Computed values

DyPrNa2O4 (I-4m2) by DFT (r2SCAN) (remark: 4f levels left out) → calculated smallest direct gap 4.33 eV
Mg3CdSe4 (P-43m) by hybrid DFT (HSE06) → calculated smallest direct gap 3.03 eV, calculated Eg^SOC 2.90 eV, calculated minimum direct band gap with spin-orbit coupling 2.90 eV